Calculated properties

Q: What does r2SCAN give for MnMgNaGe2 (space group No. 129)?
A: The magnetic moment is 0.0 μB per atom.